Computed values

gas-phase dissociation SiCl2(OiPr)⁻ → SiCl2⁻ + OiPr; ωB97M-V//ωB97X-D3(BJ) (remark: not checked against measurements); dissociation energy D_0 4.57 eV
the gas-phase dissociation WHF5⁺ (rearranged) → WHF4 + F⁺; ωB97M-V//ωB97X-D3(BJ) (remark: not checked against measurements); dissociation energy D_0 12.79 eV